1. La2Ir (P-3m1), neutral La interstitial, 27-atom cell: DFT (r2SCAN) largest host-atom relaxation distance 3.219 Å
2. Ag6TaNbS8 (P-4m2), neutral Cu interstitial, 32-atom cell, from the pure elements: optB88-vdW (remark: doubtful: it includes the strain energy of another functional's geometry) E_form 0.84 eV
3. monoclinic HgC4N2H4Br2 (C2/m, no. 12), neutral vacancy on the Br sublattice (V_Br), 26-atom simulation cell: GW (G₀W₀@r2SCAN) computed energy of the lowest unoccupied state relative to the highest occupied state 1.885 eV
4. orthorhombic LaNi2Al5 (Immm, no. 71), (010) surface plane, film thickness 14.0 Å: MACE-MPA-0 (machine-learned potential) E_surf 1.47 J m⁻²
5. tetragonal MnAlSi (P4/nmm, no. 129), (001) surface plane, film thickness 11.4 Å: DFT (LDA) magnetization M 0.62 Bohr magnetons per atom
6. orthorhombic ordered InAs0.5Sb0.5 (Pmc2_1, no. 26), (110) surface plane, film thickness 7.7 Å: DFT (r2SCAN) electron affinity 3.87 eV
7. hexagonal SrCuAs (P-6m2, no. 187), (11-20) surface plane, film thickness 8.3 Å: DFT (r2SCAN) E_surf 0.92 J m⁻²
8. tetragonal Cs2MgBr4 (I4/mmm, no. 139): DFT (PBEsol) (remark: doubtful) harmonic mean of the directional hole effective masses 1.502 mₑ